Computed values

Calculations on GdY₂PtAu₂In₃ (Amm2) with r2SCAN meta-GGA yield a computed E_g (with SOC) of 0.00 eV.
Calculations on TaPd4Cu5 (P-1) with r2SCAN meta-GGA yield a Ta 5d projected DOS at the Fermi level (states/eV per Ta atom) of 1.16, a Pd 4d projected DOS at the Fermi level (states/eV per Pd atom) of 0.21 and a Cu 3d projected DOS at the Fermi level (states/eV per Cu atom) of 0.13.